Computed values

Within WC, the (100) surface of In5PAs4 (space group I4/mmm) (4.0 Å film) is found to have a work function φ of 4.57 eV.

The (10-11) surface of rhombohedral La3Y2 (space group R-3m) (t_film = 9.3 Å) was studied in DFT (r2SCAN), where its work function φ equals 3.07 eV.

Within DFT (LDA), the (11-20) surface of hexagonal ordered Zr0.5Ti0.5B2 (space group P6/mmm) (t_film = 4.6 Å) is found to have a work function φ of 4.51 eV.

The (100) surface of FePtPdNi (space group I-4m2) (7.6 Å film) was studied in DFT (PBEsol), where its work function φ equals 4.99 eV.